## YAg2GaAl (space group P4/nmm), (100) surface, 8.3 Å film
PBEsol results
surface energy γ: 1.33 J/m²

## BPSe4 (space group I-4), (100) surface, 11.2 Å film
optB86b-vdW results
remark: doubtful: it includes the strain energy of another functional's geometry
surface energy γ: 0.44 J/m²